Compound, Symmetry, System, Functional, Remark, Relaxed cleavage energy (sum over both faces) [J/m2]
Cu, "Fm-3m, no. 225", "decohesion at a (111) layer of lanthanum atoms substituting for copper, La areal density 4.52 nm⁻², i.e. 1 per 4 in-plane primitive cells, uncharged cell, interlayer spacing 2.06 Å at the cut", PBEsol on rescaled r2SCAN geometries, not checked against measurements; the guests by themselves already part the crystal, 1.522
Co, "P63/mmc, no. 194", "decohesion at a (0001) layer of tellurium atoms substituting for cobalt, Te areal density 4.78 nm⁻², i.e. 1 per 4 in-plane primitive cells, uncharged cell, interlayer spacing 1.98 Å at the cut", DFT-PBEsol, not checked against measurements, 3.08